Computed values

orthorhombic Nb<sub>8</sub>CN<sub>5</sub> (C222) by LDA -> ρ<sub>calc</sub> 8.430 g/cm^3, nearest-neighbor distance averaged over all atoms 2.139 Å, unit cell dimension a 6.159 Å, lattice parameter b 8.591 Å, c-axis lattice parameter 6.144 Å, average distance d<sub>avg</sub> from N to the 6 nearest atoms 2.169 Å
rhombohedral GeSb<sub>2</sub>S<sub>2</sub>Te<sub>2</sub> (R3m), ultrathin sheet, 2 layers by rVV10 -> cleavage energy E<sub>cl</sub> 0.42 J/m^2
AlB2-type TiB2 (P6/mmm), W substituting for Ti, 1 in 8 by PW91 -> average DOS within approximately ±0.4 eV of the Fermi level 0.211 states/eV per atom
orthorhombic ordered Hf<sub>0.5</sub>Zr<sub>0.5</sub>Ge (Pmmn), (100) surface plane, 7.9 Å film by optB88-vdW -> work function Φ 4.01 eV
fcc lanthanum metal (Fm-3m), (001) surface plane, 15.4 Å film by r2SCAN -> nearest-neighbor distance averaged over all atoms 3.613 Å, film thickness (nucleus to nucleus) 12.66 Å, shortest nearest-neighbor distance 3.599 Å
rhombohedral Bi<sub>2</sub>Te<sub>3</sub> (bismuth(III) telluride) (R-3m), ultrathin sheet, 3 layers by PBE+D3(BJ) -> nearest-neighbor distance averaged over all atoms 3.100 Å, distance between the outermost atomic planes 27.81 Å, mean interlayer spacing ⟨d⟩ 10.14 Å
rhombohedral ordered Ge<sub>0.25</sub>Si<sub>0.75</sub> (R3m), (11-20) surface plane, 15.5 Å film, hydrogen-capped by PBE -> calculated smallest valence-to-conduction band gap at the same k-point 0.827 eV
rhombohedral ScAl<sub>5</sub>N<sub>6</sub> (scandium aluminum nitride) (R3), substitutional sulfur on the nitrogen site (S<sub>N</sub>) (site 4 of 4), 1 in 12 by PW91 (remark: doubtful: it includes the strain energy of another functional's geometry) -> substitution energy 2.65 eV
SnGe (F-43m), Al substituting for Sn, 6.25% Al by PBEsol -> unit cell dimension a 6.084 Å, doped-site bond distance d<sub>avg</sub>, averaged over the 4 nearest neighbours 2.502 Å, change in average atomic volume -1.234 %
monoclinic Mg<sub>2</sub>ZnO<sub>3</sub> (magnesium zinc oxide) (C2/m) by PBE -> formation energy -2.25 eV/atom
cubic Ru<sub>2</sub>FePb intermetallic (Fm-3m), (110) surface plane, 11.0 Å film by r2SCAN -> average DOS within approximately ±0.2 eV of the Fermi level 0.675 states/eV per atom, spin polarisation of the electronic states near the Fermi level -7.15 %, largest single-site spin moment (m<sub>max</sub>) 3.402 Bohr magnetons
rhombohedral germanium monoselenide (R3m), ultrathin sheet, 3 layers by LDA -> cleavage energy E<sub>cl</sub> 1.01 J/m^2
triclinic In<sub>2</sub>GaPAs<sub>2</sub> (P1), neutral vacant gallium site (Va<sub>Ga</sub>) (next to 4 As), 24-atom cell, from the pure elements by PBE -> E<sub>form</sub> 3.16 eV
AgAlSeS (I212121) by MACE-MPA-0 (machine-learned potential) -> transverse wave speed c<sub>T</sub> in a polycrystalline solid 1.921 km s⁻¹, Θ<sub>D</sub> (elastic) 224.8 K
cubic CaPd<sub>3</sub>O<sub>4</sub> (calcium palladium oxide) (Pm-3n), neutral vacant calcium site (Va<sub>Ca</sub>), 32-atom cell by RPBE -> average DOS within approximately ±0.4 eV of the Fermi level 0.304 states/eV per atom
ZrTiGe2Si2 (C2), (100) surface, 8.7 Å film by r2SCAN -> work function Φ 4.04 eV
CdZnAsI (R3m), (11-20) surface, 6.6 Å film by PBEsol -> nearest-neighbor distance averaged over all atoms 2.489 Å, film thickness (nucleus to nucleus) 5.082 Å, shortest nearest-neighbor distance 2.326 Å
InAlN2, (11-20) film, about 8 Å thick (on the ordered crystal's own axes), with Y for the outermost In by PBEsol -> nearest-neighbor distance averaged over all atoms 1.936 Å, distance between the outermost atomic planes 7.199 Å, d<sub>NN</sub> between a substituted site and the rest of the film 2.156 Å
monoclinic Hf<sub>4</sub>AgIn intermetallic (C2/m), (100) surface plane, 5.8 Å film by rSCAN (remark: doubtful: it includes the strain energy of another functional's geometry) -> surface energy 2.92 J/m^2
orthorhombic TiPtSi (titanium platinum silicide) (Pnma) by HSE06 -> calculated energy separation between the highest filled and lowest empty states 0.085 eV
monoclinic hafnium dioxide (P2<sub>1</sub>/c), neutral vacant hafnium site (Va<sub>Hf</sub>), 24-atom cell by HSE06 -> calculated largest spacing between adjacent energy levels near the Fermi level 3.035 eV, calculated energy separation between the highest filled and lowest empty states 0.363 eV, total magnetic moment per cell 4 Bohr magnetons, largest single-site spin moment (m<sub>max</sub>) 0.747 Bohr magnetons [experiment: undoped HfO2 (monoclinic, P21/c): band gap 5.7 eV]
BiPO4 (Cmcm), (001) surface, 10.8 Å film by HSE06@PBE -> calculated smallest valence-to-conduction band gap at the same k-point 5.417 eV
cubic CoAl<sub>2</sub>O<sub>4</sub> (cobalt aluminum oxide) (Fd-3m), neutral aluminum on the cobalt site (Al<sub>Co</sub>), 56-atom cell by WC (remark: doubtful: the moment doesn't fit the electron count, so bands are partly filled on this k-mesh) -> total magnetic moment per cell 2.993 Bohr magnetons, largest single-site spin moment (m<sub>max</sub>) 2.490 Bohr magnetons
InGaAl2O6 (R3) by PBE+D4 -> calculated largest spacing between adjacent energy levels near the Fermi level 3.185 eV, calculated energy separation between the highest filled and lowest empty states 3.185 eV
vacancy-ordered double perovskite cesium titanium(IV) chloride, (111) surface plane, 11.8 Å film by PBEsol -> nearest-neighbor distance averaged over all atoms 2.609 Å, film thickness (nucleus to nucleus) 8.639 Å, shortest nearest-neighbor distance 2.330 Å
CaCd2As2 (P-3m1), (11-20) surface, 4.4 Å film by HSE06 -> electron affinity (EA) 3.31 eV
rhombohedral MoSTe (R3m), ultrathin sheet, 1 layer by PBE+D3(BJ) -> cleavage energy E<sub>cl</sub> 0.69 J/m^2
monoclinic Ni<sub>3</sub>CuAuAg<sub>3</sub>Sn<sub>4</sub> (P2/m) by BLYP -> calculated E<sub>g</sub> 0.00 eV
cubic Ba<sub>4</sub>As<sub>3</sub> (barium arsenide) (I-43d), neutral vacant barium site (Va<sub>Ba</sub>), 28-atom cell by PBEsol -> average DOS within approximately ±0.4 eV of the Fermi level 0.839 states/eV per atom
FeCl3, Hf substituting for Fe in a sheet, 1 in 8 by PBE (remark: doubtful: the moment doesn't fit the electron count, so bands are partly filled on this k-mesh) -> total magnetic moment per cell 5.038 Bohr magnetons, largest single-site spin moment (m<sub>max</sub>) 3.778 Bohr magnetons
In2GaSb3 (P3m1) by SevenNet-0 (machine-learned potential) -> B<sub>0</sub> 37 GPa
In5GaSe6 (Cm), sheet, 2 layers by PBE+D3(BJ) (remark: doubtful) -> valence band maximum below the vacuum level 5.66 eV